r2SCAN meta-GGA predicts that AgPd5 (space group No. 59) has an electrons per atom (filled shells, Pd 4d) of 9.3, a band centre from the Fermi level (filled shells, Pd 4d) of -2.33 eV, an electrons per atom (filled shells, Ag 4d) of 9.8 and a band centre from the Fermi level (filled shells, Ag 4d) of -4.19 eV. r2SCAN meta-GGA gives Cs2N4O12Pd (space group No. 14) a nearest neighbours (N–O) of 1.22 Å, a nearest neighbours (Pd–O) of 2.01 Å and a nearest neighbours (Cs–O) of 3.11 Å. r2SCAN meta-GGA predicts that Y3RhIn5 (space group P-62m) has a mean Bader charge (Y) of 1.60 e, a mean Bader charge (Rh) of -1.40 e and a mean Bader charge (In) of -0.68 e. HSE06 hybrid DFT gives NbO4Ti (space group No. 109) a theoretical band gap of 1.49 eV.